## gaseous GeCl3(NCO), name: trichloro(isocyanato)germane
ωB97M-V//ωB97X-D3(BJ) results
N 2p character of the vertically ionized orbital: 52 %
O 2p character of the vertically ionized orbital: 30 %
Cl 3p character of the vertically ionized orbital: 15 %
RMS radius of the orbital vacated by vertical ionization: 1.9 angstrom

## gaseous SiMe2F(NHSiMe3), name: fluorodimethyl(trimethylsilylamino)silane
ωB97M-V//ωB97X-D3(BJ) results
N 2p character of the vertically ionized orbital: 63 %
C 2p character of the vertically ionized orbital: 24 %
RMS radius of the orbital vacated by vertical ionization: 1.8 angstrom

## gaseous WCl5(NEtMe), name: pentachloro(ethylmethylamido)tungsten
ωB97M-V//ωB97X-D3(BJ) results
N 2p character of the vertically ionized orbital: 46 %
Cl 3p character of the vertically ionized orbital: 27 %
W 5d character of the vertically ionized orbital: 12 %
H 1s character of the vertically ionized orbital: 8 %
C 2p character of the vertically ionized orbital: 6 %
RMS radius of the orbital vacated by vertical ionization: 2.1 angstrom

## gaseous Sn(OH)(Me-amd), name: (N,N'-dimethylacetamidinato)(hydroxo)tin
ωB97M-V//ωB97X-D3(BJ) results
N 2p character of the vertically ionized orbital: 86 %
H 1s character of the vertically ionized orbital: 10 %
RMS radius of the orbital vacated by vertical ionization: 1.8 angstrom

## gaseous BMe2(NEt2), name: (diethylamino)dimethylborane
ωB97M-V//ωB97X-D3(BJ) results
N 2p character of the vertically ionized orbital: 62 %
C 2p character of the vertically ionized orbital: 15 %
B 2p character of the vertically ionized orbital: 10 %
H 1s character of the vertically ionized orbital: 10 %
RMS radius of the orbital vacated by vertical ionization: 1.6 angstrom

## gaseous Hdmae, name: 2-dimethylaminoethanol
ωB97M-V//ωB97X-D3(BJ) results
N 2p character of the vertically ionized orbital: 65 %
H 1s character of the vertically ionized orbital: 22 %
C 2p character of the vertically ionized orbital: 6 %
RMS radius of the orbital vacated by vertical ionization: 1.6 angstrom

## gaseous HfCl(NMe2)3, name: chlorotris(dimethylamido)hafnium
ωB97M-V//ωB97X-D3(BJ) results
N 2p character of the vertically ionized orbital: 67 %
H 1s character of the vertically ionized orbital: 17 %
Hf 5d character of the vertically ionized orbital: 8 %
RMS radius of the orbital vacated by vertical ionization: 1.6 angstrom

## gaseous MeN=CH2, name: N-methylmethanimine
ωB97M-V//ωB97X-D3(BJ) results
N 2p character of the vertically ionized orbital: 65 %
H 1s character of the vertically ionized orbital: 18 %
N 2s character of the vertically ionized orbital: 9 %
C 2p character of the vertically ionized orbital: 6 %
RMS radius of the orbital vacated by vertical ionization: 1.4 angstrom